the (010) Mn₂Co₃Ge surface (Cmmm) was studied in r²SCAN, where its E_ads(H) from r2SCAN equals -0.90 eV, its ΔE_CO* (r2SCAN) equals -2.07 eV and its difference in adsorption energy (H minus CO) at the r2SCAN level equals 1.17 eV.